When a neutral La interstitial in La4Pt (I4/m) (25-atom cell, Pt-rich) is calculated with r²SCAN+SOC (remark: doubtful: it includes the strain energy of another functional's geometry), the formation energy is 0.81 eV.

We ran HSE06 on neutral silicon on the germanium site (site 3 of 7) in Ge7SiC4 (P3m1) (36-atom simulation cell, with respect to the elemental phases) (remark: doubtful: it includes the strain energy of another functional's geometry) and found that its formation energy is -0.59 eV.

When neutral sulfur on the tellurium site (site 1 of 2) in TeS (P2_12_12_1) (supercell of 32 atoms, under sulfur-rich conditions) is calculated with rVV10, the formation energy is -0.01 eV.

We ran OFR2 on a neutral carbon interstitial in Hf3NbC4 (Cmmm) (32-atom simulation cell, with respect to the elemental phases) (remark: doubtful: it includes the strain energy of another functional's geometry) and found that its formation energy is 4.38 eV.

When neutral niobium on the tantalum site (site 1 of 2) in TiTa2NbC4 (R3m) (32-atom simulation cell, with respect to the elemental phases) is calculated with LAK (remark: doubtful: it includes the strain energy of another functional's geometry), the formation energy is 0.37 eV.

We ran PET-OMAD-S (machine-learned potential) on a neutral Ag interstitial in Au3Ag2 (P4/m) (30-atom cell, Au-rich) and found that its formation energy is 3.94 eV.

We ran r2SCAN on a neutral Ta vacancy (site 2 of 2) in Ta3Ti2C5 (R-3m) (40-atom cell, from the pure elements) and found that its formation energy is 4.03 eV.

We ran PBEsol on a neutral Ge-on-Sn antisite (site 1 of 4) in Sn2Ge3 (Cm) (30-atom cell, Sn-rich) and found that its formation energy is -0.01 eV.

We ran r2SCAN on the neutral nitrogen interstitial in CaAg3Ga2 (P6/mmm) (36-atom simulation cell, with respect to the elemental phases) and found that its formation energy is 0.24 eV.

We ran r2SCAN on neutral silver on the palladium site (next to 4 Ag and 8 Pd) in Pd6NiAg (P4/mmm) (32-atom simulation cell, with respect to the elemental phases) (remark: doubtful: it includes the strain energy of another functional's geometry) and found that its formation energy is 0.05 eV.

We ran LDA on a neutral rubidium interstitial in CsRbHgF6 (P3m1) (27-atom simulation cell, with respect to the elemental phases) (remark: doubtful: it includes the strain energy of another functional's geometry) and found that its formation energy is -4.65 eV.

When neutral molybdenum on the tungsten site in a sheet of WMoSeTe3 (36-atom simulation cell, with respect to the elemental phases) is calculated with r²SCAN+rVV10+SOC (remark: doubtful: it includes the strain energy of another functional's geometry), the formation energy is -0.67 eV.